Simulation summary

Compound, Case, Method, Remark, Result
"thermal ALD of Cu on Cu(111) from [Cu(Me-amd)]2, then B2H6", "doses: 10 Pa for 2 s then 100 Pa for 10 s, with 5 s purges, Me-amd: N,N'-dimethylacetamidinate", a mean-field microkinetic model on r2SCAN+rVV10//rev-vdW-DF2 (worse than guessing on published processes), "this model missed its lab check; the precursor already loosens a ligand as it lands; the model has no sink for the precursor's carbon, so any that stays limits growth", "T_low of the atomic layer deposition window, scanned from 50 to 400 °C 50 °C"
TiBr4-then-SiH2Cl2 thermal ALD of TiSi2 on Si/Ti-terminated C54 TiSi2(131) (a < b < c), "doses: 10 Pa for 2 s then 100 Pa for 10 s, with 5 s purges", a mean-field microkinetic model on rev-vdW-DF2 (worse than guessing on published processes), "this model missed its lab check; some by-products' volatility is assumed; saturation is unsure, as dense layers rebuild the surface; rests on which adsorbates are assumed to crowd each other; by-products leave only because the model's crowding weakens their binding", "T_low of the atomic layer deposition window, scanned from 50 to 400 °C 400 °C; T_max of the ALD window (temperature scan from 50 to 400 °C) 400 °C"